{"compound": "Co2CuTe", "space_group": "P-3m1", "system": "(0001) surface", "method": "r2SCAN", "E_surf [J/m²]": 0.08}
{"compound": "CoCuAl2", "space_group": "Fm-3m", "system": "(110) surface", "method": "r2SCAN", "E_surf [J/m²]": 1.53}
{"compound": "Cs2Sc4O7", "space_group": "P-31m", "system": "(11-21) surface", "method": "r2SCAN+rVV10", "E_surf [J/m²]": 0.93}
{"compound": "trigonal Ni₂ZnSn₂", "space_group": "P3̄m1", "system": "(0001)-oriented surface, treated as non-magnetic", "method": "r2SCAN", "E_surf [J/m²]": 0.79}
{"compound": "beta-Ta", "space_group": "P4₂/mnm", "system": "(210)-oriented surface", "method": "r2SCAN", "E_surf [J/m²]": 2.85, "experiment": "Ta (Im-3m): mean surface energy = 2.5 J/m² (solid at melting point)"}
{"compound": "monoclinic La₂CoScO₆", "space_group": "P2₁/c", "system": "(112)-oriented surface, treated as non-magnetic", "method": "r2SCAN", "E_surf [J/m²]": 1.34}
{"compound": "triclinic In₁₄CrGe₆S₂₈", "space_group": "P1̄", "system": "(010)-oriented surface", "method": "r2SCAN", "E_surf [J/m²]": 0.30}
{"compound": "triclinic TlFe(CO₃)(TeO₃)", "space_group": "P1", "system": "(101)-oriented surface", "method": "r2SCAN+U+rVV10", "remark": "perhaps lowered by a distortion", "E_surf [J/m²]": 0.46}
{"compound": "tetragonal Li₂SrSiO₄", "space_group": "I4̄2m", "system": "(112)-oriented surface", "method": "r2SCAN", "E_surf [J/m²]": 1.18}
{"compound": "monoclinic NbTe₂I₂", "space_group": "C2/m", "system": "(112̄)-oriented surface", "method": "r2SCAN+rVV10", "E_surf [J/m²]": 0.18}
{"compound": "rhombohedral HfSnN₂", "space_group": "R3m", "system": "(112̄0)-oriented surface", "method": "r2SCAN+rVV10", "E_surf [J/m²]": 1.05}
{"compound": "NbP", "space_group": "I41md", "system": "(001) surface", "method": "r2SCAN", "E_surf [J/m²]": 2.40}
{"compound": "Ti7In2Ga2B8", "space_group": "Pmn21", "system": "(010) surface", "method": "r2SCAN", "E_surf [J/m²]": 0.68}
{"compound": "SrBeF4", "space_group": "P21/c", "system": "(010) surface", "method": "r2SCAN", "E_surf [J/m²]": 0.41}
{"compound": "tetragonal VFeRuAl", "space_group": "P4/nmm", "system": "(110)-oriented surface", "method": "r2SCAN", "E_surf [J/m²]": 2.46}
{"compound": "orthorhombic LiTa₄B₅", "space_group": "Cmcm", "system": "(130)-oriented surface", "method": "r2SCAN", "E_surf [J/m²]": 2.76}
{"compound": "cubic Hf₂CO", "space_group": "Fd3̄m", "system": "(100)-oriented surface", "method": "r2SCAN", "E_surf [J/m²]": 1.84}
{"compound": "monoclinic Ba₂MnO₃", "space_group": "C2/c", "system": "(010)-oriented surface", "method": "r2SCAN+U", "E_surf [J/m²]": 0.65}
{"compound": "monoclinic NaAlGe₂P₄", "space_group": "Pc", "system": "(100)-oriented surface", "method": "r2SCAN", "remark": "may be polar", "E_surf [J/m²]": 0.58}
{"compound": "NbCoSn half-Heusler", "system": "(210)-oriented surface, treated as non-magnetic", "method": "r2SCAN", "E_surf [J/m²]": 2.47}
{"compound": "TlAgMgHgSe4", "space_group": "I-4", "system": "(001) surface", "method": "r2SCAN", "remark": "may be polar", "E_surf [J/m²]": 0.51}
{"compound": "triclinic CrSn₆Ge₆Te₁₃", "space_group": "P1", "system": "(011)-oriented surface", "method": "r2SCAN", "E_surf [J/m²]": 0.25}
{"compound": "orthorhombic Li₂ThTe₃", "space_group": "Fddd", "system": "(102)-oriented surface", "method": "r2SCAN", "E_surf [J/m²]": 0.36}
{"compound": "rhombohedral Y₃O₄", "space_group": "R3̄m", "system": "(0001)-oriented surface", "method": "r2SCAN+rVV10", "E_surf [J/m²]": 0.77}
{"compound": "Mg9In14GeS32", "space_group": "P1", "system": "(001) surface", "method": "r2SCAN", "remark": "may be polar", "E_surf [J/m²]": 0.49}
{"compound": "triclinic TaWFeCoGeSi", "space_group": "P1", "system": "(1̄12)-oriented surface, treated as non-magnetic", "method": "r2SCAN", "remark": "may be polar", "E_surf [J/m²]": 2.71}
{"compound": "trigonal Bi₂S", "space_group": "P3̄m1", "system": "(0001)-oriented surface", "method": "r2SCAN+rVV10", "E_surf [J/m²]": 0.23}
{"compound": "tetragonal Zr₃As", "space_group": "P4₂/n", "system": "(211)-oriented surface", "method": "r2SCAN", "E_surf [J/m²]": 1.76}
{"compound": "Be3TaN3", "space_group": "P63/mmc", "system": "(0001) surface", "method": "r2SCAN", "E_surf [J/m²]": 1.13}
{"compound": "tetragonal Zr₃P", "space_group": "P4₂/n", "system": "(310)-oriented surface", "method": "r2SCAN", "E_surf [J/m²]": 1.88}
{"compound": "monoclinic La₂AlRuO₆", "space_group": "P2₁/c", "system": "(100)-oriented surface", "method": "r2SCAN", "E_surf [J/m²]": 1.41}
{"compound": "monoclinic Ba₆ScAl₄IrO₁₅", "space_group": "Pc", "system": "(101)-oriented surface", "method": "r2SCAN", "remark": "perhaps lowered by a distortion", "E_surf [J/m²]": 1.17}